First-principles data

According to HSE06+BSE, antimony(V) chloride [P6_3/mmc, No. 194] has a binding energy of the first direct exciton of 1.970 eV and a lowest bright exciton energy of 1.978 eV.